Computed values

r²SCAN+U predicts that Fe₃OF₅ (space group Pmn2₁) has a m_e* of 33.00 m₀.
DFT (r2SCAN) gives Ac₂BiH₃ (space group C2/m) a m_e* of 0.48 m₀.
DFT (r2SCAN) predicts that Rb2SbOF5 (space group I4mm) has a m_e* of 0.78 m₀.
r²SCAN+rVV10 gives C₆H₈ClN₃O₅ (space group P-1) a m_e* of 9.20 m₀.
r²SCAN+U predicts that KTlMnF6 (space group P-31c) has a m_e* of 0.92 m₀.
r²SCAN+rVV10 predicts that BaBiSe₂F (space group P4/nmm) has a m_e* of 0.18 m₀.
r²SCAN+rVV10 predicts that C₂₀H₁₄ClN (space group P-1) has a m_e* of 9.90 m₀.
DFT (r2SCAN) predicts that Sr₂Zn₂O₂SeS (space group P3m1) has a m_e* of 0.27 m₀.
DFT (r2SCAN) gives Ag2ZnIn2S5 (space group Cm) a m_e* of 0.16 m₀.
r²SCAN+rVV10 gives Ba₂PbB₂S₆ (space group C2/m) a m_e* of 0.48 m₀.
DFT (r2SCAN) predicts that SrRh₂O₄ (space group Pnma) has a m_e* of 1.10 m₀.
DFT (r2SCAN) predicts that RbTbMo₂O₈ (space group P-3m1) has a m_e* of 1.60 m₀.